Computed values

hexagonal Pd$_{3}$InSn$_{2}$ [P6/mmm], P6/mmm ordering, 30% unlike pairs; DFT (PBEsol) (remark: doubtful); energy measured from that of the P6/mmm ordering with an unlike-pair fraction of 60% 21.47 meV per atom
Pb4MnSe4Te [I-4]; hybrid DFT (HSE06); cell volume per atom 30.4 Å3/atom
hexagonal ZrRhGa [P-62m]; DFT (r2SCAN); cell volume per atom 16.9 Å3/atom
monoclinic Sb$_{3}$N$_{5}$ [C2/c]; revPBE0; calculated energy gap 1.84 eV